Calculated properties

A Br-on-S substitution (3-fold site) in monoclinic NaH2S2O4 in C2 (1 in every 8 substituted) was studied in r2SCAN+D3(BJ), where its net spin magnetic moment per cell equals 1 μB and its largest local magnetic moment (spin contribution) equals 0.322 μB.
Within PBEsol+SOC, an I-on-Cl substitution in trigonal Eu2H3Cl in P-3m1 (1 in every 4 substituted) (remark: doubtful) is found to have a net spin magnetic moment per cell of 55.69 μB, a largest local magnetic moment (spin contribution) of 6.593 μB and a magnitude of the largest atomic orbital magnetic moment of 0.125 μB.
Within SCAN+rVV10, a Re-on-Bi substitution in cubic Bi4Si3O12 in I-43d (1 in every 8 substituted) is found to have a net spin magnetic moment per cell of 2 μB and a largest local magnetic moment (spin contribution) of 1.717 μB.
A neutral Na vacancy (site 1 of 2) in Na3BS3 in C2/c (28-atom cell) was studied in vdW-DF-cx, where its net spin magnetic moment per cell equals 1 μB and its largest local magnetic moment (spin contribution) equals 0.186 μB.
A neutral F interstitial in cubic perovskite VCsF3 (supercell of 30 atoms) was studied in r2SCAN+rVV10 (remark: doubtful), where its net spin magnetic moment per cell equals 0.001 μB and its largest local magnetic moment (spin contribution) equals 2.442 μB.
A Pb-on-vanadium substitution in tetragonal VN in I4_1md (1 in every 18 substituted) was studied in DFT-LDA (remark: doubtful: the moment doesn't fit the electron count, so bands are partly filled on this k-mesh), where its net spin magnetic moment per cell equals 0.619 μB and its largest local magnetic moment (spin contribution) equals 0.146 μB.
A Ge-on-Sn substitution in stannite SnCoCu2Se4 (1 in every 4 substituted) was studied in r2SCAN+rVV10, where its net spin magnetic moment per cell equals 0.000 μB and its largest local magnetic moment (spin contribution) equals 2.296 μB.
Zn substituting for Tl in Tl2CrFeF6 in I4/mmm (1 in 6) was studied in MS1, where its net spin magnetic moment per cell equals 23 μB and its largest local magnetic moment (spin contribution) equals 3.715 μB.